plasma-free ALD of iridium on (111)-oriented iridium using ethylcyclopentadienyl iridium dicarbonyl and then O3, doses: 10 Pa for 2 s then 100 Pa for 10 s, with 5 s purges / a mean-field microkinetic model on r2SCAN+rVV10//rev-vdW-DF2 (worse than guessing on published processes) (remark: this model missed its lab check; the precursor already loosens a ligand as it lands; the model has no sink for the precursor's carbon, so any that stays limits growth; saturation is unsure, as dense layers rebuild the surface; self-limited growth; may be a numerical spike) / net Ir deposition per ALD cycle at 400 °C 17 atoms/nm²